Calculated properties

1. OH-terminated α-cristobalite SiO₂(101), 4.9 single SiOH/nm², reaction O-TaCl4* + GeH4 → O-TaHCl3* + GeH3Cl (ligand swap with a co-reactant; following O-H* + TaCl5 → O-TaCl4* + HCl; the grafted Ta is bonded to one O and one OH of the surface), periodic surface cell, 1.63 nm²: RPBE//r2SCAN+rVV10 (remark: not checked against measurements) E_ads before reaction (negative = bound) 0.07 eV, reaction energy ΔE, separated reactants → separated products 0.26 eV, best-site reaction energy including product desorption, from separated reactants to separated products (best of the sites found) 0.39 eV, energy of the adsorbed products relative to the separated reactants, before desorption 0.68 eV, product desorption energy -0.42 eV
2. amorphous In-Ga-Zn-O (In:Ga:Zn = 2:1:3), Zn atom (neighbours O at 1.91, 1.95 and 2.09 Å; H at 1.67 Å; nearest metal Zn at 2.91 Å; 1.67 Å from the defect) at interstitial H (charge -1; as H on metal; nearest metals Zn at 1.7 Å, In at 2.0 Å, Zn at 3.0 Å, In at 3.0 Å and Zn at 3.5 Å): LAK on r2SCAN geometries (remark: such values missed their lab check; a learned potential made the glass; usually not the lowest form at this charge) C_Q (e²qQ/h) of ⁶⁷Zn -19.7 MHz, electric-field-gradient (EFG) asymmetry η 0.45
3. hydrogen-passivated Si₀.₅Ge₀.₅(100)-2×1 surface with a single H bonded to every dimer atom, etch step (*Si)Si(OH)3 + H2O(g) → *SiH + Si(OH)4(g) (H2O breaking the last Si-Si back bond; once the site has reacted with 2 H2O), cleaving the 2.36 Å bond of the Si initially bound to O (1.63, 1.64, 1.65 Å) and a second Si (2.36 Å), 1.22 nm² slab cell: HSE06-D3(BJ)//r2SCAN+rVV10 with a CCSD(T) cluster correction (remark: not checked against measurements; may include the relief of strain in an etched pit; one random arrangement of the alloy) overall reaction energy (isolated reactants to isolated products) -1.14 eV, reaction energy before product desorption (relative to isolated reactants) -1.61 eV, desorption energy of the gas-phase product 0.46 eV
4. reaction Ir(EtCp)(cod)* → Ir(EtCp)* + cod* on Ir(111) precovered with 7.4 O per nm², 1.61 nm² cell, cod: 1,5-cyclooctadiene: rev-vdW-DF2 (remark: this method missed its lab check on clean surfaces' barriers; DFT didn't follow the whole path; it binds differently on the clean surface; the clean surface's value is doubtful) coverage-induced shift of the transition-state energy from its clean-surface value, both relative to the gas phase 0.20 eV
5. reaction Sc(Me-amd)3(g) + 3 Al(CH3CH(CH2)CH3)3(g) → Al3Sc(s) + 9/2 CH3CH(CH3)CH3(g) + 9/2 CH3C(CH2)CH3(g) + 3 CH3CHNCH3(g) + 3 HCN(g) + 3/2 H2(g), Me-amd: N,N'-dimethylacetamidinate: r2SCAN+rVV10//rev-vdW-DF2 (remark: this method missed its lab check, putting depositions too far uphill) ΔE_elec of reaction 8.94 eV, reaction free energy ΔG(T = 200 °C, pi = 1 bar for each gas) -0.85 eV, reaction free energy ΔG(T = 300 °C, pi = 1 bar for each gas) -2.68 eV, reaction free energy ΔG(T = 400 °C, pi = 1 bar for each gas) -4.50 eV
6. wurtzite GaN [P6₃mc, hexagonal], Si-vacancy pair (SiGa–VN), spin-polarized, total moment 1 μB at charge state +3 and 0 μB at charge state +2, not the lowest-energy structure but a metastable one at charge state +3: HSE06 (remark: one charge is never the lowest (negative U); the pair isn't bound at some charges; such energies were too low in their lab check) vertical emission energy for radiative electron capture at charge state +3 2.16 eV, vertical optical transition energy for hole ionization at q = +3 1.06 eV
7. orthorhombic CaSi [Cmcm, orthorhombic], Si–vacancy pair on the Ca sublattice: RPBE (remark: the same calculation in r2SCAN missed its lab check on diffusion in compounds; a lower path may exist) a-axis diffusion barrier 0.83 eV, sum of defect formation energy and migration barrier along a, stoichiometric crystal at 300 °C 3.87 eV, migration energy along the b axis 0.83 eV, total diffusion barrier along the b axis including defect formation, at stoichiometry and 300 °C 3.87 eV, activation energy for migration along [001] 0.73 eV, Q∥c (formation plus migration), stoichiometric crystal at 300 °C 3.78 eV
8. reaction Rh(CH3C(O)CHC(CH2)O)(cod)* → Rh(cod)* + CH3C(O)CHC(CH2)O* on Rh(111), cod: 1,5-cyclooctadiene: rev-vdW-DF2 dTS(Rh-O), breaking bond 2.55 angstrom, imaginary frequency of the transition state (magnitude, rigid slab) 46 cm⁻¹, Q_ads^TS (Bader, net) -0.34 e, ZPE difference between transition state and initial state -0.05 eV
9. gaseous isoprene, name: 2-methyl-1,3-butadiene: binary-encounter-Bethe (BEB) theory on Hartree-Fock orbitals with an ωB97M-V threshold (remark: not checked against measurements) electron-impact total ionization cross section (TICS) at 70 eV 12.0 Å², electron-impact total ionization cross section (TICS) at 100 eV 11.7 Å², electron-impact total ionization cross section (TICS) at 200 eV 9.24 Å², electron-impact total ionization cross section (TICS) at 500 eV 5.39 Å², electron-impact total ionization cross section (TICS) at 1000 eV 3.26 Å²
10. gaseous [V(OH)4]2: ωB97M-V//PBE0-D3(BJ) (remark: a ground state's spin is unsure) ground-state spin multiplicity (2S+1) 3
11. α-AlF₃(011̄2) decorated with a single added AlF₃ unit, reaction Al* + 3 F* + NMe3(g) → AlF3(NMe3)(g) at the added Al atom (originally bonded to 5 F), 1.92 nm^2 surface supercell: HSE06-D3(BJ)//r2SCAN+rVV10 (remark: not checked against measurements) overall energy of reaction per atom etched 1.19 eV
12. a free-standing (001) film of 6 cation layers cut from polar orthorhombic (Pca21) Hf0.5Zr0.5O2, polar axis c, Hf and Zr in alternate planes, with 2 HCl taken up on each face per 26 Å² cell, faces named by its polarization as cut: r2SCAN+rVV10 (remark: not checked against measurements; the film left that phase as it relaxed, and what it became depends on the search) half the slab's total excess 2D stress along the 5.04 Å lattice vector (tensile positive) -2.14 N/m, surface excess stress per side of the slab, at right angles to the 5.04 Å cell axis (negative if compressive) -1.95 N/m, abs. excess shear stress (per face, along the 5.04 Å cell axis) 0.01 N/m
13. CH₃C(CH₂)NC* → CH₃C(CH₂)N* + C* on Ni/Si-terminated NiSi(111): optB88-vdW//rev-vdW-DF2 (remark: the same calculation in rev-vdW-DF2 missed its lab check; the surface itself rearranges; the barrier may be far too high, as the path may not begin at the reactant's lowest pose) reaction barrier measured from the adsorbed reactant 1.31 eV
14. vapor-phase NH₃ addition to MoO₂Cl₂ producing Mo(NH₂O)(OH)Cl₂: PBE0-D3(BJ)//ωB97X-D3(BJ) (remark: not checked against measurements) transition-state enthalpy relative to the separated reactants at 298 K for the triplet pathway 299.4 kJ/mol
15. a Si dangling bond (backed by three C) near the interface of SiO2 on the polar faces of 4H-SiC, 0.8 Å into the 4H-SiC from interface 1, the Si face, (0001), of 4H-SiC against SiO2, total charge 0, reaction: Si-H + H2O → Si-OH + H2: r²SCAN (remark: one path at one site in one model; not checked against measurements) Ea (forward) 1.92 eV, Ea,rev 2.00 eV, total-energy change from initial to final state -0.08 eV
16. the fcc Cu(111) / 3 atomic planes of N-terminated rock-salt TiN(111) / hcp Ru(0001) junction, listed from the bottom up, matched at 13:9:12 surface cells, strained by up to 2.5%, each crystal's close-packed rows turned from the last one's by 14° then 30°: PBEsol + Landauer transport (remark: the same calculation in r2SCAN missed its lab check on sharp joins of pure metals; an idealized interface) specific resistance (resistance × area) 4.23 fΩ m², 1 − T̄ for electrons incident from the lower Cu (T̄ = mean transmission probability) 81.9 %, ⟨R⟩ for electrons impinging from the top Ru lead 88.3 %, specific Landauer conductance (per unit area) 0.2013 ×10¹⁵ S/m²
17. a-InGaZnO₄ (low density, 4.75 g/cc), O atom (bonded to 1 In, 1 Ga and 2 Zn; 3.89 Å from the defect) at interstitial H (charge -1; as H on metal; nearest metals Ga at 1.6 Å, Ga at 3.3 Å, Zn at 3.5 Å, Zn at 3.5 Å and Ga at 3.6 Å): r²SCAN (remark: such values missed their lab check; a learned potential made the glass; usually not the lowest form at this charge; includes a lasting rearrangement of the glass) ¹⁷O quadrupole coupling C_Q (eQV_zz/h) -2.33 MHz, electric-field-gradient (EFG) asymmetry η 0.87
18. gaseous WO(OMe), name: methoxooxotungsten: ωB97X-D3(BJ) Hirshfeld atomic charge of W 0.53 e, Hirshfeld (stockholder) charge of the terminal O directly attached to the central W -0.39 e, net Hirshfeld charge on the methoxide ligand -0.14 e, net Hirshfeld spin population at the W site 2.95, Hirshfeld spin density on the terminal O of the central W atom 0.00, sum of Hirshfeld atomic spin populations over the methoxo ligand 0.05
19. N2 adsorbed on W(110): optB88-vdW//rev-vdW-DF2 (remark: the same calculation in rev-vdW-DF2 missed its lab check) adsorption energy E_ads (negative = bound) -1.55 eV, formation energy with NH₃(g) and H₂(g) as reference states 0.00 eV
20. gaseous SiHI, name: iodosilylene: ωB97M-V//ωB97X-D3(BJ) first vertical ionization energy 9.01 eV, adiabatic ionisation potential (AIP) 8.80 eV
21. the gas-phase reaction Ti(OMe)4 → Ti(OMe)3 + OMe: a collision-limit estimate on r2SCAN-D4//PBE0-D3(BJ) (remark: not checked against measurements) log10 k∞ (s⁻¹), upper bound, 200 °C -22.7, log10 k∞ (s⁻¹), upper bound, 300 °C -15.0, log10 k∞ (s⁻¹), upper bound, 400 °C -9.7
22. the gas-phase dissociative electron attachment e⁻ + InMe(AsH3) → InMe⁻ + AsH3: PBE0-D3(BJ)//ωB97X-D3(BJ) (remark: not checked against measurements) thermochemical reaction threshold ΔE(0 K) -0.07 eV
23. C-decorated Σ11 (113)[11̄0] STGB of FCC Cu, interstitial impurity, 1.18 impurity atoms per nm²: LAK + Landauer transport (remark: the same calculation in r2SCAN missed its lab check on pure metals' clean boundaries; may not be converged) solute contribution to the specific grain boundary resistance 0.148 fΩ m², specific resistance (resistance × area) 0.215 fΩ m², mean electron reflectance 19.6 %, specific Landauer conductance (per unit area) 0.9103 ×10¹⁵ S/m²
24. 2H-WS2 (P63/mmc) with P on 1.56% of the S sites (5.7×10²⁰ cm⁻³), bulk layered crystal, periodic array of neutral dopants, at the undoped r2SCAN+rVV10 lattice, no spin-orbit coupling: LAK on r2SCAN+rVV10 geometries (remark: not checked against measurements) energy of the conduction valley at 0.25 of the way from K to H relative to the band edge (undoped host) 0.163 eV, change on doping in the energy of the conduction valley at 0.25 of the way from K to H relative to the band edge 0.001 eV
25. C-substituted O site in an a-SiO₂ stack with Mo(110) electrodes on both sides and 1.8 more O per square nanometre, in amorphous SiO₂, 9.0 Å from the outermost electrode layer at interface 1, site with 2 Si nearest neighbours, areal density 8.9×10¹³ cm⁻²: LAK (remark: one site in one model) defect charge q for the Fermi level at that of the electrode 0.00 e, change in the electrode's Bader electron count caused by the defect -0.05, Bader charge on C -1.58 e
26. gaseous TaCl2(NMe2), name: dichloro(dimethylamido)tantalum: B2GP-PLYP-D3(BJ)//ωB97X-D3(BJ) (remark: not checked against measurements; a ground state's spin is unsure) first vertical ionization energy 6.45 eV, adiabatic ionisation potential (AIP) 6.36 eV, vertical first electron affinity 0.49 eV, AEA 0.87 eV, vertical detachment energy (VDE) of the anion 1.07 eV
27. Cu₂O(100) with 5.6 bridging OH per 100 Å² (model for the native oxide on copper), reaction HfCl4 → HfCl3* + Cl* at a full inhibitor layer of bis(dimethylamino)dimethylsilane (bound by SiMe2(NMe2)2 + H* → SiC4H12N* + C2H7N; 1.4 per nm²), in-plane cell area 1.43 nm², pressure of the gas 10 Pa: transition-state theory on r2SCAN+rVV10 (remark: not checked against measurements; in the adsorbed product the ligand only bridges to the surface; no saddle was found; the product can fall back, so it assumes a further step that takes 1 s; the products lie above the transition state; with estimated vibrations) log10 of the site-normalised net rate (s⁻¹) at 150 °C, parallel reactions not considered -2.5, log10 of the site-normalised net rate (s⁻¹) at 250 °C, parallel reactions not considered -1.8, log10 of the site-normalised net rate (s⁻¹) at 350 °C, parallel reactions not considered -1.4
28. Si_Rh at the Σ3 (112)[11̄0] STGB in CsCl-type RhAl, on a Rh site at a distance of 1.4 Å from the grain boundary plane, 1 solute atom per 0.87 nm² of boundary: r²SCAN (remark: not checked against measurements) energy of the segregated solute minus that of the solute on a substitutional site in bulk RhAl -1.33 eV
29. elementary step SiH₃CH₃* + * → CH₃* + SiH₃* on Mo(110): rev-vdW-DF2 (remark: it probably has a faster way to split) dTS(C-Si), breaking bond 2.45 angstrom, imaginary frequency of the transition state (magnitude, rigid slab) 291 cm⁻¹, Q_ads^TS (Bader, net) -0.79 e, ZPE difference between transition state and initial state -0.06 eV
30. SiHCH₂CHCH₂ on Ni-terminated delta-Ni₂Si(100) (axes b < a < c): rev-vdW-DF2 (remark: this method missed its lab check) formation energy (gas-phase references: CH₄, SiH₄, H₂) 0.96 eV
31. HCl adsorbed on bare Ru(0001), coverage 0.99 per nm², intact: RPA@PBEsol//r2SCAN+rVV10 (remark: not checked against measurements; at best metastable, as a reacted form is lower in r2SCAN+rVV10) adsorption energy (negative if bound) -0.22 eV
32. CrB-type NbB, at the r2SCAN equilibrium geometry, lattice constants ordered c < a < b: PBEsol average carrier speed at the Fermi level 6.66 ×10⁵ m/s